Calculated properties

Task: estimate the DFT (PBEsol) result for Rb$_2$AuAgTe$_2$ in C2/m, monoclinic.
Answer: static dielectric constant 9

Q: What does DD-r2SCANH give for CsRb2Au3As2 in R-3m?
A: The calculated smallest direct gap is 2.160 eV.